the study of adsorption in HSE06 (starting from r2SCAN's structures) run on (114) Sr₃Cu₄Ge₄ surface (space group Immm) finished: adsorption energy E_ads of COOH calculated with the HSE06 hybrid functional = -1.37 eV, COOH adsorption energy minus HCOO adsorption energy with the HSE06 hybrid functional = 1.112 eV, adsorption energy E_ads of HCOO calculated with the HSE06 hybrid functional = -2.49 eV
the study of adsorption in HSE06 (starting from r2SCAN's structures) run on (100) Ni₂Zn₃Ge surface (space group Fd3̄m) finished: adsorption energy E_ads of COOH calculated with the HSE06 hybrid functional = -0.92 eV, COOH adsorption energy minus HCOO adsorption energy with the HSE06 hybrid functional = 0.877 eV, adsorption energy E_ads of HCOO calculated with the HSE06 hybrid functional = -1.80 eV
the study of adsorption in HSE06 (starting from r2SCAN's structures) run on (101̄4) SmNiP surface (space group P6₃/mmc) finished: adsorption energy E_ads of COOH calculated with the HSE06 hybrid functional = -2.37 eV, COOH adsorption energy minus HCOO adsorption energy with the HSE06 hybrid functional = 0.739 eV, adsorption energy E_ads of HCOO calculated with the HSE06 hybrid functional = -3.11 eV